Calculated properties

Within r2SCAN+SOC, Ge$_{4}$Pb$_{5}$Si$_{3}$ (space group P3m1, No. 156) is found to have an electronic density of states near the Fermi level (within about 0.4 eV) of 0.282 states/eV per atom.

Within r2SCAN+SOC, MoCuAl (space group P4/nmm) is found to have an electronic density of states near the Fermi level (within about 0.4 eV) of 0.381 states/eV per atom.

Pt$_{2}$S$_{5}$TaTe (space group Cm, No. 8) was studied in HISS, where its electronic density of states near the Fermi level (within about 0.4 eV) equals 0.152 states/eV per atom.

Within PBEsol, C$_{6}$Ge$_{5}$W (space group C222, No. 21) (on the lattice of WSi5C6) is found to have an electronic density of states near the Fermi level (within about 0.4 eV) of 0.335 states/eV per atom.

Within MS2, Mo3ReSe8 (space group P-6m2) is found to have an electronic density of states near the Fermi level (within about 0.4 eV) of 0.306 states/eV per atom.

Within TASK, Ag$_{6}$S$_{6}$Te (space group R$\bar{3}$m, No. 166) is found to have an electronic density of states near the Fermi level (within about 0.4 eV) of 0.316 states/eV per atom.

Within LDA, FeS (iron(II) sulfide) (space group P4/nmm, No. 129) is found to have an electronic density of states near the Fermi level (within about 0.4 eV) of 0.656 states/eV per atom.

Within MS0, As$_{5}$Mo$_{6}$P (space group P$\bar{6}$2m, No. 189) is found to have an electronic density of states near the Fermi level (within about 0.4 eV) of 0.409 states/eV per atom.

NiAs-type PtSn (space group P6$_{3}$/mmc, No. 194) was studied in HSE06, where its electronic density of states near the Fermi level (within about 0.4 eV) equals 0.316 states/eV per atom.

Within r2SCAN+SOC, Fe$_{2}$Nb$_{9}$Ru (space group C2/m, No. 12) (+2% biaxial strain in the (001) plane, other dimensions held) is found to have an electronic density of states near the Fermi level (within about 0.4 eV) of 0.722 states/eV per atom, a strain energy E$_{s}$ of 17.65 meV per atom and a mean biaxial stress (tension positive) of 8.270 GPa.

Ba$_{3}$Bi$_{2}$FeO$_{9}$ (space group P$\bar{3}$m1, No. 164) (at 6 GPa) was studied in PBEsol+SOC, where its electronic density of states near the Fermi level (within about 0.4 eV) equals 0.157 states/eV per atom, its largest local magnetic moment (spin contribution) equals 3.494 μ_B and its largest single-atom μ$_{orb}$ (magnitude) equals 0.038 μ_B.

Within HSE06, GdInPd$_{2}$ (space group Immm, No. 71) is found to have an electronic density of states near the Fermi level (within about 0.4 eV) of 0.473 states/eV per atom, a spin polarisation in the vicinity of the Fermi level of 2.44 % and a largest local magnetic moment (spin contribution) of 7.128 μ_B.

Within PBEsol, Ag$_{4}$CaHg$_{2}$Sr$_{5}$ (space group C2/m, No. 12) (on the lattice of Sr5CaAg4Zn2) is found to have an electronic density of states near the Fermi level (within about 0.4 eV) of 0.711 states/eV per atom.

AgAl (space group P4/nmm, No. 129) was studied in PBEsol, where its electronic density of states near the Fermi level (within about 0.4 eV) equals 0.242 states/eV per atom and its Γ-point frequency of the computational cell's topmost phonon branch equals 302.4 1/cm.

Within PBEsol, AgAu$_{2}$O$_{2}$ (space group C2/m, No. 12) is found to have an electronic density of states near the Fermi level (within about 0.4 eV) of 0.412 states/eV per atom, a Γ-point frequency of the computational cell's topmost phonon branch of 597.2 1/cm and an energy of mixing ΔE$_{mix}$ (reference states: Au$_{3}$O$_{2}$ and Ag$_{3}$O$_{2}$, both in space group R$\bar{3}$m) of -32.53 meV per atom.

Within HSE06, CuInZr$_{4}$ (space group P4/mmm, No. 123) is found to have an electronic density of states near the Fermi level (within about 0.4 eV) of 0.583 states/eV per atom and a Γ-point frequency of the computational cell's topmost phonon branch of 211.6 1/cm.